Compound & Symmetry & Case & Theory & Remark & Result & experiment \\
\hline
MnRh2Sn & I4/mmm & - & PBEsol & - & density of states N(E) averaged over approximately EF ± 0.4 eV 0.336 states/eV per atom; GH 74.44 GPa; Young's modulus (Voigt–Reuss–Hill average) 198.2 GPa; frequency of the highest optical mode at Γ in the computed cell 238.3 1/cm; largest local magnetic moment (spin contribution) 3.723 μ_B; Poisson's ratio (Voigt–Reuss–Hill average) 0.331 & - \\
GdCoSi3 & Fmm2 & - & PBEsol+SOC & - & density of states N(E) averaged over approximately EF ± 0.4 eV 0.370 states/eV per atom; largest local magnetic moment (spin contribution) 6.695 μ_B; maximum on-site orbital magnetic moment (absolute value) 0.066 μ_B & - \\
Ni3O4 & Cmmm & - & HSE06 & not the ground state; doubtful: it relaxed to a cell whose proportions differ from the given one's by over 8% & density of states N(E) averaged over approximately EF ± 0.4 eV 0.384 states/eV per atom & - \\
MgMnSi & P4/nmm & - & PBEsol & - & density of states N(E) averaged over approximately EF ± 0.4 eV 0.549 states/eV per atom; spin polarization near EF -9.44 %; largest local magnetic moment (spin contribution) 1.739 μ_B & - \\
Bi-IV & Cmce & - & LDA & - & density of states N(E) averaged over approximately EF ± 0.4 eV 0.544 states/eV per atom & - \\
Zr4Ti2O3 & C2/m & - & r2SCAN & - & density of states N(E) averaged over approximately EF ± 0.4 eV 0.344 states/eV per atom; frequency of the highest optical mode at Γ in the computed cell 454.1 1/cm; alloy formation enthalpy from the P-3m1 parent compounds Ti2O and Zr2O 60.85 meV per atom & - \\
LaYNb4Ru6 & I4/mmm & - & SOGGA & - & density of states N(E) averaged over approximately EF ± 0.4 eV 0.739 states/eV per atom; alloy formation enthalpy from the P4/mmm parent compounds YNb2Ru3 and LaNb2Ru3 16.47 meV per atom & - \\
Hf2Zr2S5Te3 & Pm & - & HSE06+D3(BJ) & - & density of states N(E) averaged over approximately EF ± 0.4 eV 0.111 states/eV per atom & - \\
Au3Cu5 & Cmmm & - & SCAN & - & density of states N(E) averaged over approximately EF ± 0.4 eV 0.276 states/eV per atom & - \\
Hf5S2Se6Te2 & P3m1 & - & LDA & - & density of states N(E) averaged over approximately EF ± 0.4 eV 0.234 states/eV per atom & - \\
Nb2VC3 & P4/mmm & - & HSE06 & - & density of states N(E) averaged over approximately EF ± 0.4 eV 0.370 states/eV per atom & - \\
La6Zn4AlSi & I4/mmm & - & HSE06 & - & density of states N(E) averaged over approximately EF ± 0.4 eV 0.689 states/eV per atom & - \\
Gd3GaO & P-4m2 & - & HSE06 & - & density of states N(E) averaged over approximately EF ± 0.4 eV 0.434 states/eV per atom; largest local magnetic moment (spin contribution) 7.110 μ_B & - \\
Mg4Pt3AuAlGa & P1 & - & HISS & - & density of states N(E) averaged over approximately EF ± 0.4 eV 0.251 states/eV per atom; alloy formation enthalpy from the C2 parent compounds Mg4Pt3AuGa2 and Mg4Pt3AuAl2 -0.822 meV per atom & - \\
SrAg2Al3 & P6/mmm & - & HSE12 & - & density of states N(E) averaged over approximately EF ± 0.4 eV 0.225 states/eV per atom & - \\
Cu3As2O8 & P-1 & - & PBEsol & not the ground state & density of states N(E) averaged over approximately EF ± 0.4 eV 0.263 states/eV per atom; spin polarization near EF 12.69 %; largest local magnetic moment (spin contribution) 0.550 μ_B & - \\
ordered Zr4Al0.5In0.5 & P4/m & - & r2SCAN & - & density of states N(E) averaged over approximately EF ± 0.4 eV 1.005 states/eV per atom; frequency of the highest optical mode at Γ in the computed cell 281.5 1/cm; alloy formation enthalpy from the I4/m parent compounds Zr4Al and Zr4In -9.000 meV per atom & - \\
FeGa2 & Fm-3m & - & r2SCAN & not the ground state; doubtful & density of states N(E) averaged over approximately EF ± 0.4 eV 0.956 states/eV per atom; GH 45.18 GPa; Young's modulus (Voigt–Reuss–Hill average) 121.3 GPa; frequency of the highest optical mode at Γ in the computed cell 264.9 1/cm; Poisson's ratio (Voigt–Reuss–Hill average) 0.342; polycrystalline longitudinal elastic wave velocity vl 5.089 km s⁻¹ & - \\
Al2InP3 & P6322 & biaxially strained by -3.6% in the (10-10) plane & HSE06 & - & density of states N(E) averaged over approximately EF ± 0.4 eV 0.191 states/eV per atom; elastic strain energy 28.02 meV per atom; average in-plane stress (σxx + σyy)/2 (tensile > 0) -7.239 GPa & - \\
Ta2AlW6Ti3 & Imm2 & - & SOGGA & - & density of states N(E) averaged over approximately EF ± 0.4 eV 0.927 states/eV per atom; alloy formation enthalpy from the Imm2 parent compounds TaW2Ti and AlW2Ti 28.34 meV per atom & - \\
Be & P63/mmc & - & mBEEF & - & density of states N(E) averaged over approximately EF ± 0.4 eV 0.058 states/eV per atom & - \\
4Hb-TaS2 & P63/mmc & +1% biaxial strain in the (0001) plane, other dimensions held & optB88-vdW & - & density of states N(E) averaged over approximately EF ± 0.4 eV 0.568 states/eV per atom; elastic strain energy 2.849 meV per atom; average in-plane stress (σxx + σyy)/2 (tensile > 0) 2.256 GPa & - \\
CuGe2P3 & Cm & - & AM05 & - & density of states N(E) averaged over approximately EF ± 0.4 eV 0.110 states/eV per atom & - \\
L10 MnPd & - & (001) in-plane biaxial strain of +1%, no out-of-plane cell relaxation & LAK & - & density of states N(E) averaged over approximately EF ± 0.4 eV 0.306 states/eV per atom; largest local magnetic moment (spin contribution) 4.162 μ_B & unstrained MnPd (CuAuI type, P4/mmm): ordered moment 4.4 μB (for Mn, 298 K, neutron diffraction) \\